Simulation summary

| Compound | Symmetry | Functional | Calculated energy gap [eV] |
|---|---|---|---|
| Al5NiPd4 | No. 123 | PBEsol | 0.00 |
| RbBeI3 | C2/m | MS1 | 4.78 |